With r2SCAN, we obtain for Co diffusion via vacancies in NiSi2 (nickel silicide) [Fm-3m, cubic] (substitutional on the Ni site, paired with V_Ni) (remark: not checked against measurements) a solute–vacancy binding energy (positive = attractive) of 0.00 eV.
With optB86b-vdW on r2SCAN geometries, we obtain for V migration by the vacancy mechanism in TaN [P-62m] (on Ta's site, paired with a vacancy of Ta) (remark: not checked against measurements; may not be converged with the cell's size) a solute–vacancy binding energy (positive = attractive) of -0.01 eV.